## NaGdSi2N4 (space group I-4)
HSE06 results
theoretical least direct gap: 4.98 eV

## ThRu2Si2 (space group Fddd)
r2SCAN results
energy above competing phases: 119 meV/atom
states at Fermi level: 0.55 per eV per atom

## orthorhombic Ba2Y2O5 (space group Pnma, #62)
HSE06 results
theoretical band gap: 4.05 eV

## hexagonal Ba5Ru2O9Cl2 (space group P6_3/mmc, #194)
r2SCAN+rVV10 results
magnetic moment: 0.00 μB per atom

## Sr2Bi2O2Se3 (space group C2/m)
r2SCAN results
density: 6.42 g/cm³
energy above competing phases: -53 meV/atom
cohesive energy: 4.07 eV/atom

## Y2Sc3Si4 (space group Pnma)
LDA results
magnetic moment: 0.00 μB per atom

## triclinic Li7Sr8Mg3Ga8Al14N31 (space group P1, #1)
r2SCAN results
theoretical band gap: 2.92 eV

## tetragonal BiFeO4 (space group I4_1md, #109)
r2SCAN+U+rVV10 results
bulk modulus: 175 GPa

## Pt6AlSn5 (space group P-62m)
r2SCAN results
density: 12.58 g/cm³
energy above competing phases: 42 meV/atom
cohesive energy: 5.15 eV/atom
states at Fermi level: 0.35 per eV per atom

## Mg2SnSiP4 (space group I-4)
r2SCAN+rVV10 results
density-of-states mass of the electrons: 0.63 mₑ
density-of-states mass of the holes: 1.48 mₑ
electrons' least distance to the next band, among the states near their edge: 0.19 eV
electron mass in the lightest direction: 0.49 mₑ
electron mass in the heaviest direction: 0.56 mₑ
distance from the electrons' edge to the other spin's: 0.00 eV

## orthorhombic Na2Ge2Se5 (space group Pna2_1, #33)
r2SCAN+rVV10 results
magnetic moment: 0.00 μB per atom

## rhombohedral MgTiN2 (space group R-3m, #166)
PBEsol results
volume: 9.7 Å³ per atom

## monoclinic Ca3GeSe2S2 (space group Cc, #9)
r2SCAN results
bulk modulus: 48 GPa

## monoclinic PbZrSiO5 (space group C2/c, #15)
r2SCAN results
volume: 13.8 Å³ per atom

## (112) tetragonal Ca3Mg8RuRh3 surface (space group I4/mmm, #139)
r2SCAN results
surface energy: 1.00 J/m²

## triclinic TlCuMg17Cd5S24 (space group P1, #1)
r2SCANh results
theoretical band gap: 1.83 eV